First-principles data

Task: estimate the BLYP result for the (110) face of tetragonal Ti4AuZn in P4/mmm (8.5 Å slab) (remark: doubtful: it includes the strain energy of another functional's geometry).
Answer: surface energy γ 1.70 J m-2

Q: What does GGA-PBEsol give for the (101) surface of Sr3Al2O6 in I4/mmm (7.4 Å film)?
A: The surface energy γ is 0.99 J m-2.

Task: estimate the GGA-PBEsol result for the (100) surface of RbKPtTe2 in Imm2 (4.0 Å film).
Answer: surface energy γ 0.54 J m-2

Task: estimate the r²SCAN result for the (110) face of tetragonal Fe2Pd3Au in P4/mmm (5.8 Å slab).
Answer: surface energy γ 1.67 J m-2

Q: What does vdW-DF-cx give for the (010) surface of VPd5 in Cmmm (22.8 Å film) (remark: doubtful: it includes the strain energy of another functional's geometry)?
A: The surface energy γ is 1.86 J m-2.

Q: What does r²SCAN+SOC give for the (100) face of tetragonal SrIrGe3 in I4mm (11.1 Å slab) (remark: doubtful: it includes the strain energy of another functional's geometry)?
A: The surface energy γ is 0.93 J m-2.

Task: estimate the PET-OMAD-S (machine-learned potential) result for the (100) face of tetragonal MgAg2SiTe4 in I-42m (6.3 Å slab) (remark: doubtful: the cells may differ in a second way, such as a distortion that only some of them made, so their differences needn't come from the stated change).
Answer: surface energy γ 0.17 J m-2

Q: What does r²SCAN give for the (100) face of orthorhombic ruthenium diboride in Pmmn (5.7 Å slab)?
A: The surface energy γ is 2.67 J m-2.